Simulation summary

We ran rev-vdW-DF2 on CH3CH(CH3)NCHCNC(CH2)CH3 on Ni(111) and found that its net atoms-in-molecules (AIM) charge of the adsorbate is -0.88 e, its ΔΦ_ads at an area of 1.32 nm² per adsorbate is -1.07 eV and its highest-frequency harmonic mode of the adsorbate is 3033 1/cm.
When the reaction Ru(EtCp)2 → C14H17Ru* + H* (by C-H scission, and then H2O leaves to the gas; Ru(EtCp)2 = bis(ethylcyclopentadienyl)ruthenium) at a full inhibitor layer of aniline (bound by aniline + OH* → C6H6N* + H2O; 4.2 per nm²), less one molecule per cell, on Cu2O(100) with 5.6 bridging OH/nm² (model of native copper oxide) (1.43 nm² periodic slab, gas held at 10 Pa) is calculated with transition-state theory on optB88-vdW//r²SCAN+rVV10 (remark: not checked against measurements; an unconfirmed saddle; with estimated vibrations), the Arrhenius activation energy of the surface reaction starting from the adsorbed state at 250 °C is 1.38 eV, the log10 k_fwd (k_fwd in s⁻¹, adsorbed reactant) at 250 °C is -0.9, the log10 kr (reverse reaction, kr in s⁻¹) at 250 °C is 10.4 and the log10 of the reactive sticking coefficient at 250 °C is -13.2.